Calculated properties

Calculations on an In atom (neighbours O at 2.11, 2.14, 2.18 and 2.24 Å; H at 1.85 Å; nearest metal Zn at 2.82 Å; 1.85 Å from the defect) at an O vacancy holding one H (charge 0; as H on metal; the missing O was bonded to 2 In and 1 Ga; nearest metals In at 1.7 Å, In at 2.1 Å, Ga at 2.9 Å, Zn at 3.0 Å and Ga at 3.1 Å) in reduced-density amorphous InGaZnO4 (ρ = 5.53 g cm⁻³) with LAK on r²SCAN geometries (remark: a learned potential made the glass; it may ionize in a larger cell; this form is never the stable one in HSE06) yield a s-orbital spin population in the atom's PAW sphere of -0.002 electrons, a p component of the local spin magnetization in the PAW sphere of 0.020 electrons and a l = 2 spin population in the atom's PAW augmentation sphere of 0.013 electrons.